DFT results

Within r²SCAN+rVV10, a surface Ir atom (bonded to 9 Ir, and to C of the adsorbate; 0.2 Å above the adsorbate-free surface's top heavy atom) beside intact adsorbed Mo(CO)6 on uncovered (111) face of iridium (coverage 0.98 per nm²) (remark: at best metastable, as a reacted form is lower) is found to have a minimum Ir–Ir bond length of 2.70 Å, a maximum Ir–Ir bond length of 2.87 Å and a d(Ir–C_ads) of 1.95 Å.